Relaxed structures from a DFT study of As on Pt's site at the top of the slip by 1/6[11-2] on (111) in Pt (Fm-3m)

They can include metastable forms and reference structures, such as a clean host or a free molecule. Learned potentials proposed many of the starting structures, and made any amorphous part.

A guest at one site (AsPt119), relaxed in r2SCAN with the slip held:
120
Lattice="8.3613 -4.8274 0 0 9.6548 0 -0.1672 1.5126 22.8473" pbc="T T T"
Pt 5.572 -1.609 1.086
Pt 1.395 0.804 1.094
Pt 4.18 0.805 1.09
Pt 6.967 0.805 1.088
Pt 0.001 3.217 1.097
Pt 2.788 3.217 1.099
Pt 5.574 3.218 1.095
Pt 1.393 5.631 1.091
Pt 4.181 5.632 1.091
Pt 6.968 5.633 1.09
Pt 0.001 8.046 1.088
Pt 2.787 8.047 1.085
Pt 4.181 -0.803 3.363
Pt 6.976 -0.808 3.359
Pt 0.004 1.608 3.369
Pt 2.788 1.608 3.377
Pt 5.571 1.607 3.365
Pt 1.399 4.024 3.374
Pt 4.175 4.023 3.373
Pt 6.96 4.02 3.359
Pt -0.001 6.436 3.361
Pt 2.786 6.444 3.358
Pt 5.574 6.437 3.361
Pt 1.393 8.851 3.365
Pt 6.972 -2.414 5.637
Pt 2.789 -0.002 5.645
Pt 5.584 -0.004 5.62
Pt 6.964 2.413 5.636
Pt 0.002 4.829 5.639
Pt 2.787 4.83 5.644
Pt 5.571 4.829 5.637
Pt 1.392 7.24 5.634
Pt 4.181 7.241 5.633
Pt -0.01 9.651 5.62
Pt 1.397 2.416 5.656
Pt 4.179 2.415 5.655
Pt 5.571 -1.607 7.9
Pt 1.407 0.789 7.913
Pt 4.169 0.792 7.918
Pt 6.944 0.813 7.904
Pt -0.003 3.218 7.918
Pt 5.58 3.224 7.917
Pt 1.379 5.639 7.907
Pt 4.192 5.639 7.906
Pt 6.993 5.64 7.904
Pt 2.785 8.041 7.905
Pt 0.001 8.051 7.9
Pt 2.789 3.207 7.951
Pt 4.157 -0.906 10.204
Pt 6.952 -0.826 10.201
Pt 0.165 1.568 10.212
Pt 5.439 1.555 10.211
Pt 8.252 1.586 10.211
Pt 6.98 4.013 10.205
Pt 1.355 4.083 10.211
Pt 4.211 4.075 10.214
Pt 2.781 6.408 10.202
Pt 5.682 6.418 10.2
Pt 1.387 8.754 10.21
As 2.807 1.892 10.266
Pt 5.414 -1.69 12.543
Pt 8.2 -1.726 12.539
Pt 4.02 0.708 12.5
Pt 6.825 0.704 12.543
Pt 2.622 3.115 12.522
Pt 5.41 3.12 12.545
Pt 2.624 7.979 12.541
Pt 1.184 0.674 12.58
Pt 8.191 3.114 12.554
Pt 1.241 5.542 12.556
Pt 6.78 5.532 12.555
Pt 4.012 5.562 12.553
Pt 4.011 -0.897 14.842
Pt 6.799 -0.901 14.845
Pt 2.626 1.511 14.836
Pt 5.408 1.513 14.837
Pt 4.015 3.927 14.845
Pt 2.619 6.34 14.85
Pt 8.19 -3.31 14.862
Pt 8.194 1.507 14.853
Pt 1.227 3.921 14.85
Pt 6.803 3.928 14.853
Pt 5.403 6.345 14.853
Pt 1.228 8.747 14.86
Pt 6.8 -2.508 17.121
Pt 2.622 -0.094 17.113
Pt 5.404 -0.095 17.112
Pt 8.189 -0.097 17.124
Pt 1.23 2.319 17.118
Pt 4.016 2.319 17.111
Pt 6.799 2.318 17.117
Pt 2.62 4.728 17.12
Pt 5.41 4.732 17.122
Pt 8.197 4.731 17.124
Pt 1.225 7.139 17.12
Pt 4.011 7.143 17.117
Pt 5.407 -1.706 19.386
Pt 8.195 -1.705 19.393
Pt 1.229 0.709 19.387
Pt 4.012 0.71 19.383
Pt 6.796 0.708 19.389
Pt 2.62 3.123 19.391
Pt 5.406 3.123 19.389
Pt 8.194 3.119 19.388
Pt 1.226 5.534 19.393
Pt 4.014 5.535 19.391
Pt 6.804 5.536 19.392
Pt 2.62 7.947 19.385
Pt 8.196 -3.316 21.664
Pt 4.014 -0.902 21.656
Pt 6.802 -0.902 21.664
Pt 2.62 1.511 21.662
Pt 5.405 1.512 21.66
Pt 8.194 1.512 21.664
Pt 1.227 3.928 21.671
Pt 4.013 3.929 21.667
Pt 6.799 3.926 21.662
Pt 2.62 6.342 21.667
Pt 5.408 6.341 21.664
Pt 1.225 8.752 21.658

A guest at one site (AsPt119), relaxed in r2SCAN with the slip held:
120
Lattice="8.3613 -4.8274 0 0 9.6548 0 -0.1672 1.5126 22.8473" pbc="T T T"
Pt 5.568 -1.607 1.092
Pt 1.389 0.803 1.092
Pt 4.185 0.803 1.093
Pt 6.962 0.813 1.094
Pt -0.006 3.226 1.098
Pt 2.787 3.216 1.115
Pt 5.58 3.226 1.098
Pt 1.391 5.623 1.096
Pt 4.183 5.624 1.096
Pt 6.973 5.641 1.094
Pt 0.006 8.047 1.092
Pt 2.787 8.032 1.094
As 2.783 1.532 3.219
Pt 4.177 -0.794 3.375
Pt 6.966 -0.798 3.371
Pt 0.015 1.621 3.376
Pt 5.56 1.62 3.375
Pt 1.397 4.024 3.379
Pt 4.177 4.024 3.378
Pt 6.97 4.03 3.371
Pt -0.003 6.445 3.37
Pt 2.787 6.44 3.375
Pt 5.578 6.444 3.371
Pt 1.398 8.861 3.375
Pt 6.978 -2.418 5.645
Pt 2.787 0.01 5.639
Pt 5.577 0 5.642
Pt 1.405 2.409 5.633
Pt 4.169 2.409 5.63
Pt 6.957 2.409 5.644
Pt 0.009 4.824 5.644
Pt 2.787 4.828 5.643
Pt 5.565 4.824 5.644
Pt 1.391 7.248 5.645
Pt 4.183 7.249 5.645
Pt -0.003 9.655 5.643
Pt 5.573 -1.609 7.912
Pt 1.392 0.804 7.904
Pt 4.182 0.805 7.903
Pt 6.969 0.805 7.912
Pt -0.009 3.222 7.926
Pt 2.788 3.218 7.902
Pt 5.582 3.223 7.924
Pt 1.394 5.631 7.913
Pt 4.181 5.632 7.913
Pt 6.967 5.633 7.913
Pt 0.001 8.045 7.912
Pt 2.787 8.037 7.923
Pt 4.176 -0.804 10.211
Pt 6.96 -0.799 10.219
Pt 0.001 1.612 10.212
Pt 2.785 1.61 10.204
Pt 5.572 1.613 10.211
Pt 1.391 4.02 10.212
Pt 4.183 4.02 10.212
Pt 6.974 4.024 10.218
Pt 0.002 6.436 10.212
Pt 2.79 6.428 10.219
Pt 5.575 6.437 10.212
Pt 1.397 8.85 10.211
Pt 5.409 -1.706 12.548
Pt 1.229 0.709 12.547
Pt 4.013 0.708 12.547
Pt 6.8 0.707 12.548
Pt 8.192 3.123 12.548
Pt 6.8 5.536 12.549
Pt 8.196 -1.707 12.552
Pt 2.621 3.121 12.55
Pt 5.405 3.122 12.552
Pt 1.226 5.535 12.551
Pt 4.011 5.535 12.551
Pt 2.619 7.949 12.551
Pt 8.194 -3.315 14.848
Pt 4.014 -0.901 14.845
Pt 6.801 -0.901 14.847
Pt 2.62 1.512 14.849
Pt 5.407 1.512 14.847
Pt 8.193 1.514 14.845
Pt 6.801 3.927 14.847
Pt 2.619 6.34 14.85
Pt 5.407 6.34 14.846
Pt 1.226 8.754 14.846
Pt 1.227 3.926 14.85
Pt 4.013 3.926 14.85
Pt 6.8 -2.51 17.113
Pt 2.62 -0.094 17.114
Pt 5.405 -0.097 17.112
Pt 8.197 -0.098 17.114
Pt 1.226 2.318 17.117
Pt 4.013 2.317 17.117
Pt 6.801 2.317 17.112
Pt 2.62 4.73 17.118
Pt 5.405 4.73 17.114
Pt 8.196 4.731 17.112
Pt 1.227 7.144 17.114
Pt 4.013 7.144 17.114
Pt 5.407 -1.705 19.384
Pt 8.194 -1.708 19.388
Pt 1.224 0.711 19.388
Pt 4.016 0.71 19.388
Pt 6.808 0.704 19.376
Pt 2.62 3.122 19.394
Pt 5.407 3.119 19.387
Pt 8.194 3.122 19.383
Pt 1.229 5.536 19.39
Pt 4.011 5.535 19.39
Pt 6.792 5.531 19.376
Pt 2.62 7.958 19.378
Pt 8.185 -3.319 21.651
Pt 4.015 -0.904 21.661
Pt 6.803 -0.899 21.661
Pt 2.62 1.508 21.667
Pt 5.416 1.508 21.651
Pt 8.193 1.515 21.662
Pt 1.226 3.928 21.671
Pt 4.014 3.928 21.671
Pt 6.798 3.928 21.661
Pt 2.62 6.347 21.657
Pt 5.408 6.342 21.662
Pt 1.225 8.751 21.661

A guest at one site (AsPt119), relaxed in r2SCAN with the slip held:
120
Lattice="8.3613 -4.8274 0 0 9.6548 0 -0.1672 1.5126 22.8473" pbc="T T T"
As 1.41 0.857 0.952
Pt 5.571 -1.61 1.097
Pt 4.171 0.801 1.1
Pt 6.967 0.799 1.094
Pt 0.001 3.202 1.1
Pt 2.784 3.204 1.1
Pt 5.575 3.217 1.097
Pt 1.393 5.625 1.096
Pt 4.178 5.628 1.095
Pt 6.974 5.628 1.101
Pt 0.005 8.047 1.102
Pt 2.778 8.048 1.102
Pt 4.182 -0.807 3.371
Pt 6.977 -0.808 3.371
Pt 0.008 1.602 3.364
Pt 2.779 1.603 3.366
Pt 5.567 1.604 3.37
Pt 1.394 4.026 3.371
Pt 4.172 4.021 3.372
Pt 6.966 4.021 3.37
Pt -0.002 6.446 3.372
Pt 2.789 6.446 3.372
Pt 5.582 6.432 3.371
Pt 1.393 8.86 3.358
Pt 2.786 -0.001 5.635
Pt 5.573 0.002 5.643
Pt 1.393 2.414 5.636
Pt 6.967 2.413 5.643
Pt -0.002 4.827 5.645
Pt 2.789 4.827 5.645
Pt 5.576 4.829 5.643
Pt 4.181 7.24 5.644
Pt 0.001 9.654 5.634
Pt 6.959 -2.408 5.656
Pt 4.189 2.419 5.655
Pt 1.394 7.231 5.654
Pt 5.568 -1.607 7.918
Pt 1.394 0.805 7.906
Pt 4.178 0.806 7.911
Pt 6.967 0.804 7.914
Pt 0 3.216 7.913
Pt 2.788 3.216 7.912
Pt 5.581 3.221 7.918
Pt 1.393 5.626 7.917
Pt 4.181 5.631 7.915
Pt 6.971 5.634 7.911
Pt 0.003 8.047 7.91
Pt 2.784 8.047 7.91
Pt 4.183 -0.805 10.208
Pt 6.97 -0.807 10.213
Pt -0.002 1.609 10.213
Pt 2.787 1.61 10.212
Pt 5.576 1.606 10.211
Pt 1.395 4.026 10.21
Pt 4.179 4.021 10.213
Pt 6.964 4.019 10.208
Pt 0.002 6.438 10.211
Pt 2.786 6.439 10.211
Pt 5.573 6.434 10.212
Pt 1.393 8.855 10.21
Pt 5.409 -1.706 12.547
Pt 8.195 -1.706 12.55
Pt 4.016 0.707 12.546
Pt 6.802 0.71 12.548
Pt 2.617 3.12 12.549
Pt 5.406 3.121 12.547
Pt 8.194 3.124 12.544
Pt 1.227 5.538 12.549
Pt 4.012 5.536 12.548
Pt 6.798 5.534 12.548
Pt 2.622 7.951 12.544
Pt 1.226 0.706 12.552
Pt 8.194 -3.315 14.849
Pt 4.013 -0.901 14.844
Pt 6.804 -0.903 14.846
Pt 2.62 1.512 14.849
Pt 5.407 1.513 14.844
Pt 8.194 1.513 14.844
Pt 1.227 3.926 14.848
Pt 4.01 3.924 14.846
Pt 6.801 3.927 14.844
Pt 2.62 6.34 14.845
Pt 5.407 6.341 14.845
Pt 1.226 8.756 14.845
Pt 6.8 -2.514 17.117
Pt 2.621 -0.094 17.117
Pt 5.414 -0.102 17.105
Pt 8.197 -0.097 17.115
Pt 1.226 2.318 17.122
Pt 4.014 2.314 17.115
Pt 6.801 2.317 17.111
Pt 2.618 4.731 17.115
Pt 5.401 4.726 17.106
Pt 8.192 4.734 17.118
Pt 4.012 7.145 17.112
Pt 1.226 7.155 17.103
Pt 5.403 -1.706 19.387
Pt 8.191 -1.705 19.394
Pt 1.226 0.708 19.399
Pt 4.019 0.704 19.378
Pt 6.798 0.708 19.384
Pt 2.624 3.123 19.392
Pt 5.411 3.122 19.386
Pt 8.195 3.12 19.386
Pt 1.226 5.543 19.374
Pt 4.016 5.536 19.385
Pt 6.795 5.531 19.381
Pt 2.618 7.948 19.385
Pt 8.194 -3.314 21.68
Pt 4.002 -0.9 21.666
Pt 6.789 -0.898 21.667
Pt 2.621 1.513 21.675
Pt 5.401 1.517 21.663
Pt 8.19 1.504 21.663
Pt 1.226 3.931 21.662
Pt 4.025 3.931 21.665
Pt 6.811 3.928 21.666
Pt 2.623 6.332 21.662
Pt 5.414 6.345 21.665
Pt 1.225 8.744 21.671

A guest at one site (AsPt119), relaxed in r2SCAN with the slip held:
120
Lattice="8.3613 -4.8274 0 0 9.6548 0 -0.1672 1.5126 22.8473" pbc="T T T"
Pt 5.572 -1.607 1.093
Pt 1.395 0.804 1.099
Pt 4.181 0.805 1.097
Pt 6.968 0.806 1.092
Pt 0 3.218 1.099
Pt 2.788 3.216 1.101
Pt 5.574 3.218 1.098
Pt 1.393 5.63 1.095
Pt 4.181 5.631 1.095
Pt 6.967 5.634 1.094
Pt 0.002 8.047 1.094
Pt 2.787 8.044 1.097
Pt 4.181 -0.803 3.371
Pt 6.975 -0.807 3.363
Pt 0.004 1.608 3.372
Pt 2.788 1.608 3.381
Pt 5.57 1.607 3.372
Pt 1.396 4.022 3.373
Pt 4.177 4.02 3.374
Pt 6.96 4.021 3.363
Pt -0.001 6.438 3.366
Pt 2.787 6.443 3.364
Pt 5.575 6.436 3.366
Pt 1.393 8.854 3.372
Pt 6.972 -2.417 5.638
Pt 5.584 -0.007 5.627
Pt 6.963 2.412 5.639
Pt 0.003 4.83 5.639
Pt 2.786 4.838 5.63
Pt 5.57 4.826 5.641
Pt 1.392 7.246 5.639
Pt 4.183 7.242 5.64
Pt -0.01 9.65 5.629
Pt 2.79 0.001 5.655
Pt 1.397 2.415 5.656
Pt 4.177 2.411 5.661
Pt 5.565 -1.602 7.904
Pt 1.403 0.81 7.921
Pt 4.173 0.818 7.937
Pt 6.961 0.808 7.904
Pt 0.002 3.22 7.908
Pt 2.795 3.203 7.936
Pt 5.573 3.218 7.914
Pt 1.395 5.62 7.905
Pt 4.179 5.624 7.907
Pt 6.968 5.637 7.904
Pt 0.004 8.046 7.904
Pt 2.788 8.046 7.909
Pt 4.194 -0.758 10.195
Pt 6.978 -0.795 10.2
Pt -0.008 1.618 10.2
Pt 5.609 1.63 10.2
Pt 1.438 4.005 10.199
Pt 4.213 4.026 10.203
Pt 6.986 4.031 10.202
Pt 0.035 6.425 10.206
Pt 2.801 6.44 10.201
Pt 5.574 6.463 10.206
Pt 1.407 8.848 10.198
As 2.579 1.513 10.543
Pt 5.414 -1.702 12.548
Pt 8.198 -1.708 12.549
Pt 4.039 0.704 12.533
Pt 6.814 0.701 12.548
Pt 5.401 3.119 12.537
Pt 8.181 3.106 12.548
Pt 2.63 3.152 12.544
Pt 4.019 5.554 12.547
Pt 2.621 7.954 12.548
Pt 1.188 0.684 12.585
Pt 1.232 5.54 12.55
Pt 6.785 5.53 12.55
Pt 5.407 1.518 14.848
Pt 8.19 -3.308 14.864
Pt 4.011 -0.903 14.856
Pt 6.795 -0.897 14.853
Pt 2.623 1.513 14.857
Pt 8.194 1.511 14.854
Pt 1.223 3.925 14.861
Pt 4.018 3.925 14.852
Pt 6.806 3.928 14.85
Pt 2.621 6.334 14.854
Pt 5.406 6.341 14.855
Pt 1.229 8.746 14.862
Pt 6.797 -2.506 17.127
Pt 2.621 -0.099 17.125
Pt 5.403 -0.094 17.122
Pt 8.189 -0.095 17.126
Pt 1.225 2.318 17.128
Pt 4.015 2.318 17.122
Pt 6.802 2.322 17.121
Pt 2.621 4.726 17.126
Pt 5.412 4.732 17.123
Pt 8.198 4.733 17.125
Pt 1.227 7.138 17.127
Pt 4.012 7.139 17.125
Pt 5.405 -1.705 19.394
Pt 8.194 -1.705 19.398
Pt 1.229 0.709 19.396
Pt 4.012 0.709 19.393
Pt 6.798 0.709 19.392
Pt 2.62 3.122 19.397
Pt 5.408 3.123 19.393
Pt 8.196 3.122 19.393
Pt 1.226 5.532 19.398
Pt 4.014 5.533 19.396
Pt 6.804 5.537 19.394
Pt 2.62 7.946 19.395
Pt 8.194 -3.315 21.67
Pt 4.014 -0.901 21.665
Pt 6.801 -0.9 21.668
Pt 2.62 1.511 21.671
Pt 5.407 1.513 21.666
Pt 8.194 1.512 21.666
Pt 1.226 3.927 21.674
Pt 4.014 3.927 21.671
Pt 6.801 3.927 21.666
Pt 2.62 6.339 21.672
Pt 5.407 6.34 21.667
Pt 1.226 8.753 21.666

A guest at one site (AsPt119), relaxed in r2SCAN with the slip held:
120
Lattice="8.3613 -4.8274 0 0 9.6548 0 -0.1672 1.5126 22.8473" pbc="T T T"
Pt 5.582 -1.611 1.071
Pt 1.393 0.802 1.09
Pt 4.179 0.803 1.078
Pt 6.969 0.805 1.074
Pt 0.004 3.216 1.082
Pt 2.784 3.216 1.082
Pt 5.567 3.215 1.071
Pt 1.394 5.638 1.073
Pt 4.18 5.633 1.075
Pt 6.969 5.631 1.08
Pt -0.001 8.048 1.079
Pt 2.788 8.049 1.079
Pt 4.195 -0.811 3.338
Pt 1.394 4.035 3.343
Pt 6.954 4.017 3.337
Pt 6.972 -0.804 3.353
Pt 0.001 1.607 3.366
Pt 2.786 1.607 3.365
Pt 5.572 1.607 3.351
Pt 4.177 4.025 3.353
Pt -0.002 6.439 3.352
Pt 2.789 6.44 3.353
Pt 5.576 6.435 3.352
Pt 1.392 8.849 3.364
Pt 6.97 -2.414 5.626
Pt 2.773 0.004 5.63
Pt 5.565 0.007 5.622
Pt 1.391 2.395 5.636
Pt 4.178 2.413 5.625
Pt 6.978 2.422 5.621
Pt 0 4.818 5.625
Pt 2.788 4.815 5.625
Pt 5.584 4.833 5.622
Pt 1.394 7.243 5.627
Pt 4.172 7.246 5.623
Pt 0.014 9.663 5.636
Pt 5.571 -1.61 7.886
Pt 4.16 0.797 7.889
Pt 6.963 0.802 7.884
Pt 0.001 3.205 7.888
Pt 2.771 3.203 7.891
Pt 5.569 3.215 7.884
Pt 1.392 5.629 7.887
Pt 4.175 5.628 7.885
Pt 6.977 5.628 7.884
Pt 0.002 8.058 7.884
Pt 2.777 8.054 7.887
As 1.451 0.839 8.238
Pt 4.176 -0.807 10.197
Pt 6.96 -0.807 10.192
Pt -0.029 1.616 10.211
Pt 2.839 1.638 10.233
Pt 5.593 1.61 10.185
Pt 1.389 4.019 10.199
Pt 4.189 4.037 10.187
Pt 6.97 4.024 10.185
Pt -0.006 6.424 10.186
Pt 2.78 6.43 10.193
Pt 5.559 6.437 10.186
Pt 1.385 8.823 10.21
Pt 5.417 -1.713 12.535
Pt 1.224 0.708 12.546
Pt 6.798 0.712 12.532
Pt 5.396 3.114 12.527
Pt 8.19 3.124 12.535
Pt 1.227 5.549 12.538
Pt 4.016 5.53 12.533
Pt 6.799 5.53 12.536
Pt 2.636 7.945 12.549
Pt 8.197 -1.689 12.551
Pt 4.013 0.696 12.553
Pt 2.608 3.128 12.555
Pt 8.193 -3.314 14.838
Pt 4.018 -0.904 14.845
Pt 6.8 -0.898 14.841
Pt 2.617 1.512 14.844
Pt 5.405 1.514 14.837
Pt 8.193 1.514 14.836
Pt 1.225 3.933 14.848
Pt 4.014 3.925 14.839
Pt 6.798 3.924 14.832
Pt 2.623 6.337 14.84
Pt 5.41 6.339 14.835
Pt 1.226 8.751 14.836
Pt 6.803 -2.51 17.107
Pt 2.618 -0.097 17.106
Pt 5.406 -0.097 17.106
Pt 8.194 -0.095 17.111
Pt 1.225 2.319 17.11
Pt 4.011 2.317 17.109
Pt 6.799 2.317 17.101
Pt 2.62 4.731 17.11
Pt 5.409 4.73 17.102
Pt 8.195 4.731 17.102
Pt 1.227 7.145 17.104
Pt 4.016 7.142 17.105
Pt 5.406 -1.706 19.375
Pt 8.193 -1.705 19.383
Pt 1.226 0.707 19.379
Pt 4.013 0.708 19.376
Pt 6.799 0.708 19.375
Pt 2.621 3.123 19.382
Pt 5.409 3.122 19.373
Pt 8.195 3.121 19.371
Pt 1.226 5.535 19.379
Pt 4.015 5.535 19.375
Pt 6.801 5.535 19.374
Pt 2.619 7.949 19.373
Pt 4.011 -0.9 21.647
Pt 5.406 1.515 21.647
Pt 8.194 1.511 21.648
Pt 6.803 3.927 21.646
Pt 2.621 6.339 21.648
Pt 5.408 6.342 21.647
Pt 8.195 -3.315 21.653
Pt 6.8 -0.9 21.654
Pt 2.619 1.512 21.653
Pt 1.226 3.924 21.656
Pt 4.015 3.927 21.652
Pt 1.226 8.751 21.651

A guest at one site (AsPt119), relaxed in r2SCAN with the slip held:
120
Lattice="8.3613 -4.8274 0 0 9.6548 0 -0.1672 1.5126 22.8473" pbc="T T T"
Pt 5.576 -1.611 1.093
Pt 1.393 0.804 1.101
Pt 4.196 0.798 1.079
Pt 6.972 0.806 1.093
Pt 0.001 3.216 1.102
Pt 2.787 3.217 1.102
Pt 5.572 3.216 1.093
Pt 1.394 5.645 1.083
Pt 4.176 5.634 1.093
Pt 6.953 5.625 1.08
Pt -0.003 8.048 1.093
Pt 2.789 8.049 1.093
Pt 4.173 -0.801 3.369
Pt 6.969 -0.805 3.369
Pt 0.01 1.614 3.374
Pt 2.778 1.614 3.371
Pt 5.567 1.614 3.369
Pt 1.394 4.011 3.373
Pt 4.18 4.023 3.369
Pt 6.975 4.026 3.369
Pt -0.001 6.429 3.37
Pt 2.788 6.43 3.37
Pt 5.581 6.441 3.37
Pt 1.393 8.852 3.369
Pt 6.981 -2.421 5.633
Pt 2.784 0.009 5.632
Pt 5.579 -0.004 5.639
Pt 4.165 2.407 5.633
Pt 6.966 2.41 5.643
Pt 0.008 4.817 5.635
Pt 2.778 4.818 5.636
Pt 5.569 4.823 5.64
Pt 1.393 7.244 5.64
Pt 4.181 7.239 5.643
Pt 0.001 9.662 5.631
As 1.403 2.443 5.866
Pt 5.578 -1.617 7.911
Pt 1.396 0.798 7.903
Pt 4.191 0.797 7.907
Pt 6.975 0.804 7.913
Pt -0.007 3.225 7.914
Pt 2.796 3.223 7.921
Pt 5.569 3.21 7.912
Pt 1.393 5.645 7.912
Pt 4.172 5.631 7.914
Pt 6.959 5.625 7.905
Pt -0.004 8.053 7.91
Pt 2.79 8.052 7.911
Pt 4.167 -0.807 10.215
Pt 6.943 -0.797 10.227
Pt 0.005 1.611 10.202
Pt 2.787 1.61 10.206
Pt 5.567 1.614 10.217
Pt 1.396 4.024 10.21
Pt 4.21 4.039 10.229
Pt 6.98 4.023 10.213
Pt -0.007 6.426 10.219
Pt 2.789 6.429 10.219
Pt 5.582 6.445 10.214
Pt 1.388 8.828 10.222
Pt 8.193 -1.705 12.545
Pt 1.227 0.708 12.543
Pt 4.012 0.709 12.548
Pt 2.62 3.12 12.546
Pt 6.802 5.537 12.548
Pt 5.404 -1.705 12.557
Pt 6.799 0.712 12.562
Pt 5.409 3.123 12.561
Pt 8.195 3.121 12.558
Pt 1.226 5.533 12.553
Pt 4.013 5.534 12.562
Pt 2.623 7.946 12.561
Pt 8.195 -3.314 14.846
Pt 2.619 1.512 14.846
Pt 1.226 3.927 14.849
Pt 4.017 -0.901 14.853
Pt 6.805 -0.903 14.853
Pt 5.406 1.511 14.854
Pt 8.196 1.514 14.856
Pt 4.008 3.925 14.855
Pt 6.798 3.927 14.852
Pt 2.618 6.341 14.857
Pt 5.408 6.339 14.852
Pt 1.226 8.757 14.851
Pt 6.801 -2.511 17.117
Pt 2.62 -0.096 17.115
Pt 5.407 -0.097 17.117
Pt 8.194 -0.096 17.122
Pt 1.227 2.317 17.118
Pt 4.013 2.316 17.117
Pt 6.8 2.318 17.12
Pt 2.619 4.731 17.122
Pt 5.407 4.731 17.118
Pt 8.194 4.732 17.114
Pt 1.226 7.146 17.121
Pt 4.014 7.144 17.12
Pt 5.408 -1.704 19.387
Pt 8.195 -1.706 19.39
Pt 1.226 0.707 19.389
Pt 4.011 0.709 19.386
Pt 6.799 0.708 19.392
Pt 2.62 3.122 19.39
Pt 5.406 3.123 19.388
Pt 8.194 3.121 19.388
Pt 1.227 5.534 19.392
Pt 4.015 5.536 19.392
Pt 6.803 5.536 19.386
Pt 2.621 7.948 19.388
Pt 8.193 -3.313 21.665
Pt 4.013 -0.9 21.661
Pt 6.803 -0.903 21.665
Pt 2.62 1.515 21.664
Pt 5.413 1.509 21.657
Pt 8.197 1.511 21.666
Pt 1.226 3.925 21.672
Pt 4.012 3.925 21.664
Pt 6.801 3.927 21.661
Pt 2.617 6.339 21.666
Pt 5.401 6.337 21.658
Pt 1.226 8.76 21.658

A guest at one site (AsPt119), relaxed in r2SCAN with the slip held:
120
Lattice="8.3613 -4.8274 0 0 9.6548 0 -0.1672 1.5126 22.8473" pbc="T T T"
Pt 5.566 -1.607 1.101
Pt 1.4 0.808 1.11
Pt 4.176 0.808 1.108
Pt 6.961 0.811 1.101
Pt -0.003 3.221 1.103
Pt 2.787 3.21 1.115
Pt 5.578 3.222 1.104
Pt 1.391 5.624 1.103
Pt 4.182 5.624 1.102
Pt 6.974 5.638 1.102
Pt 0.007 8.048 1.102
Pt 2.787 8.04 1.103
Pt 4.178 -0.797 3.375
Pt 6.969 -0.805 3.376
Pt 0.011 1.61 3.375
As 2.795 1.591 3.432
Pt 5.562 1.609 3.375
Pt 1.398 4.02 3.376
Pt 4.174 4.019 3.377
Pt 6.965 4.023 3.378
Pt -0.003 6.439 3.379
Pt 2.786 6.44 3.379
Pt 5.575 6.438 3.379
Pt 1.395 8.859 3.376
Pt 2.787 0.003 5.64
Pt 5.583 -0.005 5.648
Pt 1.4 2.41 5.637
Pt 4.177 2.412 5.64
Pt 2.786 4.836 5.65
Pt -0.009 9.651 5.648
Pt 6.977 -2.42 5.651
Pt 6.958 2.408 5.652
Pt 0.01 4.825 5.651
Pt 5.563 4.826 5.653
Pt 1.389 7.25 5.652
Pt 4.183 7.25 5.652
Pt 5.575 -1.611 7.921
Pt 1.392 0.804 7.911
Pt 4.183 0.803 7.911
Pt 6.969 0.804 7.921
Pt -0.006 3.222 7.929
Pt 2.787 3.22 7.911
Pt 5.58 3.223 7.931
Pt 1.393 5.633 7.923
Pt 4.179 5.633 7.923
Pt 6.967 5.632 7.922
Pt -0.001 8.045 7.921
Pt 2.787 8.039 7.928
Pt 4.174 -0.806 10.219
Pt 6.956 -0.798 10.229
Pt 0.002 1.614 10.219
Pt 2.787 1.61 10.211
Pt 5.572 1.614 10.22
Pt 1.389 4.019 10.22
Pt 4.185 4.019 10.221
Pt 6.979 4.028 10.23
Pt 0.001 6.436 10.221
Pt 2.788 6.424 10.23
Pt 5.574 6.436 10.221
Pt 1.399 8.85 10.218
Pt 5.409 -1.705 12.557
Pt 8.196 -1.707 12.56
Pt 1.226 0.708 12.555
Pt 4.013 0.709 12.555
Pt 6.801 0.708 12.559
Pt 2.62 3.121 12.558
Pt 5.405 3.121 12.562
Pt 8.192 3.121 12.558
Pt 1.227 5.535 12.56
Pt 4.012 5.535 12.562
Pt 6.799 5.536 12.559
Pt 2.62 7.949 12.56
Pt 8.195 -3.315 14.857
Pt 4.014 -0.901 14.854
Pt 6.801 -0.902 14.856
Pt 2.62 1.512 14.858
Pt 5.407 1.512 14.857
Pt 8.193 1.513 14.856
Pt 1.227 3.926 14.86
Pt 4.013 3.926 14.861
Pt 6.8 3.927 14.857
Pt 2.619 6.341 14.86
Pt 5.407 6.34 14.857
Pt 1.226 8.755 14.855
Pt 6.801 -2.51 17.122
Pt 2.62 -0.096 17.124
Pt 5.405 -0.097 17.121
Pt 8.195 -0.097 17.125
Pt 1.227 2.317 17.127
Pt 4.013 2.317 17.127
Pt 6.8 2.318 17.123
Pt 2.62 4.73 17.127
Pt 5.406 4.731 17.126
Pt 8.196 4.731 17.122
Pt 1.226 7.144 17.123
Pt 4.013 7.144 17.123
Pt 5.407 -1.706 19.392
Pt 8.196 -1.708 19.397
Pt 1.226 0.711 19.398
Pt 4.015 0.711 19.397
Pt 6.806 0.704 19.388
Pt 2.62 3.122 19.405
Pt 5.406 3.12 19.398
Pt 8.194 3.122 19.393
Pt 1.228 5.534 19.398
Pt 4.011 5.535 19.399
Pt 6.795 5.532 19.389
Pt 2.62 7.956 19.388
Pt 8.185 -3.32 21.662
Pt 4.015 -0.901 21.67
Pt 6.802 -0.902 21.67
Pt 2.62 1.511 21.681
Pt 5.417 1.507 21.661
Pt 8.195 1.514 21.67
Pt 1.227 3.926 21.682
Pt 4.014 3.927 21.682
Pt 6.799 3.926 21.671
Pt 2.62 6.35 21.663
Pt 5.406 6.342 21.671
Pt 1.224 8.753 21.671
